Computed values

Q: What does r2SCAN with HSE06 band edges give for substitutional antimony on the boron site in Al₇BN₈ (No. 8) (an ordered alloy) (remark: the host's gap may be too narrow)?
A: The charge-state transition level (0/2−) referenced to the VBM is 4.17 eV and the charge-state transition level (0/2−) under the CBM is 0.92 eV.

Q: What does G0W0 from r2SCAN + r2SCAN relaxation energies give for substitutional tantalum on the carbon site in 3C-silicon carbide (remark: spin-orbit coupling matters here, and is left out; less sure for a partly filled d or f shell; an unsure finite-size correction; a charge may not be stable; not converged with the cell's size; not checked against measurements)?
A: The charge-state transition level (3+/2+) referenced to the VBM is 0.82 eV.

Task: estimate the HSE06 hybrid DFT result for an arsenic interstitial in aluminum antimonide (AlSb) (remark: a lower state may be missing; spin-orbit coupling matters here, and is left out; a charge may not be stable; this method missed its lab check).
Answer: charge-state transition level (+/0) referenced to the VBM 0.59 eV, charge-state transition level (+/0) under the CBM 1.17 eV, charge-state transition level (0/−) referenced to the VBM 0.70 eV and charge-state transition level (0/−) under the CBM 1.06 eV

In the lab, GaAs (F-43m) shows a defect level below the conduction band of 0.00577 eV (for Pb, donor).
Q: What does HSE06 hybrid DFT give for substitutional lead on the gallium site in gallium(III) arsenide (GaAs) (remark: spin-orbit coupling matters here, and is left out; this method missed its lab check)?
A: The charge-state transition level (+/0) referenced to the VBM is 1.34 eV and the charge-state transition level (+/0) under the CBM is 0.02 eV.

Task: estimate the DD-PBE0 on r2SCAN geometries result for one additional In atom in an H-free amorphous SiOC network with 9% C (mean over cells' lowest sites) (remark: not checked against measurements; the glass is a bond-switching model; a charge between them is left out, as it didn't stay on the guest).
Answer: charge-state transition level (3+/+) referenced to the VBM 1.35 eV

Task: estimate the DD-RSH-CAM result for substitutional silicon on the oxygen site in tetragonal BTO (on the 1b site with 2 Ti neighbours at a mean 2.05 Å) (remark: the perfect host is probably unstable at 0 K).
Answer: charge-state transition level (4+/2+) referenced to the VBM 3.60 eV, charge-state transition level (4+/2+) under the CBM 0.76 eV, charge-state transition level (2+/+) referenced to the VBM 3.69 eV and charge-state transition level (2+/+) under the CBM 0.67 eV

Task: estimate the r2SCAN with HSE06 band edges result for substitutional germanium on the hafnium site in ordered Hf₀.₅Zr₀.₅O₂ (No. 2) (an ordered alloy) (remark: the host's gap may be too narrow; the carriers probably lie mostly on the host's atoms).
Answer: charge-state transition level (0/2−) referenced to the VBM 3.73 eV and charge-state transition level (0/2−) under the CBM 1.65 eV

Q: What does HISS give for substitutional selenium on the oxygen site in monoclinic hafnia (on the O site with 3 Hf neighbours at a mean 2.08 Å, net spin 1 μB at charge +1 and 0 μB at charge 0) (remark: it has rearranged away from the named sites; one charge is never the lowest (negative U); this method missed its lab check)?
A: The charge-state transition level (+/0) referenced to the VBM is 2.47 eV and the charge-state transition level (+/0) under the CBM is 4.11 eV.